Simulation summary

We ran hybrid DFT (HSE06) on LaHgF5 (P-6m2) and found that its calculated smallest direct gap is 4.00 eV.